Simulation summary

KPrMo2O8 (C2/c) by the study of doping limits (r²SCAN, against HSE06's band edges) → depth of the n-type pinning level below the bottom of the conduction band 0.16 eV
Sb2TeSe2 (R3m) by the study of doping limits (r²SCAN+rVV10, against HSE06's band edges) → depth of the n-type pinning level below the bottom of the conduction band 0.21 eV, p-type pinning energy relative to the VBM -0.25 eV, larger of the n-type and p-type doping limits 0.21 eV
SrAu2P4 (Fddd) by the study of doping limits (r²SCAN, against HSE06's band edges) → depth of the n-type pinning level below the bottom of the conduction band -0.32 eV
Cu2HgSnTe2Se2 (C2) by the study of doping limits (r²SCAN+rVV10, against HSE06's band edges) → depth of the n-type pinning level below the bottom of the conduction band -0.02 eV, p-type pinning energy relative to the VBM -0.05 eV, min(n-type doping limit below CBM, p-type doping limit above VBM) -0.05 eV
LiBSe2 (I-42d) by the study of doping limits (r²SCAN, against HSE06's band edges) → depth of the n-type pinning level below the bottom of the conduction band 1.63 eV
Ag2HgGeTe2S2 (C2) by the study of doping limits (r²SCAN+rVV10, against HSE06's band edges) → depth of the n-type pinning level below the bottom of the conduction band 0.12 eV
orthorhombic inverse perovskite Ca3SiO (Pnma) by the study of doping limits (r²SCAN, against HSE06's band edges) → depth of the n-type pinning level below the bottom of the conduction band -0.41 eV, p-type pinning energy relative to the VBM -0.78 eV
Ta3TeI6Br (P3m1) by the study of doping limits (r²SCAN+rVV10, against HSE06's band edges) → depth of the n-type pinning level below the bottom of the conduction band 0.02 eV, p-type pinning energy relative to the VBM -0.12 eV
olivine-type Mg2SiSe4 by the study of doping limits (r²SCAN, against HSE06's band edges) → depth of the n-type pinning level below the bottom of the conduction band 0.85 eV, p-type pinning energy relative to the VBM -0.07 eV
Cu2Al2TeSe3 (C2) by the study of doping limits (r²SCAN, against HSE06's band edges) → depth of the n-type pinning level below the bottom of the conduction band 1.04 eV, p-type pinning energy relative to the VBM 0.02 eV, min(n-type doping limit below CBM, p-type doping limit above VBM) 0.02 eV
orpiment (arsenic trisulfide) (P2_1/c) by the study of doping limits (r²SCAN+rVV10, against HSE06's band edges) → depth of the n-type pinning level below the bottom of the conduction band 0.375 eV, p-type pinning energy relative to the VBM 0.07 eV
Ge2BSb (I-42d) by the study of doping limits (r²SCAN, against HSE06's band edges) → depth of the n-type pinning level below the bottom of the conduction band 0.05 eV, p-type pinning energy relative to the VBM 0.23 eV, larger of the n-type and p-type doping limits 0.23 eV
Cd2Sn2Sb3P (C2) by the study of doping limits (r²SCAN, against HSE06's band edges) → depth of the n-type pinning level below the bottom of the conduction band -0.49 eV, p-type pinning energy relative to the VBM -0.15 eV, min(n-type doping limit below CBM, p-type doping limit above VBM) -0.49 eV
Ag2InGaTe4 (I-4) by the study of doping limits (r²SCAN, against HSE06's band edges) → depth of the n-type pinning level below the bottom of the conduction band 0.14 eV, p-type pinning energy relative to the VBM -0.15 eV
tetradymite-type Bi2Te2Se by the study of doping limits (r²SCAN+rVV10, against HSE06's band edges) → depth of the n-type pinning level below the bottom of the conduction band -0.27 eV, p-type pinning energy relative to the VBM -0.16 eV
Hg2CdSe2S (Cmc21) by the study of doping limits (r²SCAN+rVV10, against HSE06's band edges) → depth of the n-type pinning level below the bottom of the conduction band -0.77 eV, p-type pinning energy relative to the VBM 0.03 eV, larger of the n-type and p-type doping limits 0.03 eV